When the band of the antisymmetric Si-Cl stretch of Cl bonded to Si (mixed with the skeletal bend at Si bonded to three Cl and O; 2 modes per cell) at the reacting site after the step Hf-O-H* + SiCl4 → Hf-O-SiCl3* + HCl (earlier: HfCl4 binds at O-H and loses Cl as HCl, then H2O replaces the grafted group's Cl with OH, releasing HCl (three times)) on low-cristobalite SiO2(101) (single-silanol coverage: 4.9 nm⁻²) (1.6 nm² supercell) is calculated with rev-vdW-DF2 (remark: not checked against measurements; the product may have lower forms), the infrared band strength per cell for out-of-plane polarisation is 110 km/mol.
When an O atom (bonded to 1 In, 1 Ga and 2 Zn; 3.45 Å from the defect) at an O vacancy (charge 0; the missing O was bonded to 1 Ga and 3 Zn; nearest metals Ga at 1.6 Å, Zn at 1.7 Å, Zn at 2.5 Å, Zn at 2.6 Å and Zn at 3.7 Å) in reduced-density amorphous InGaZnO4 (ρ = 5.24 g cm⁻³) is calculated with r2SCAN (remark: such values missed their lab check; a learned potential made the glass), the ¹⁷O quadrupole coupling constant (C_Q) is -2.18 MHz and the EFG tensor asymmetry is 0.88.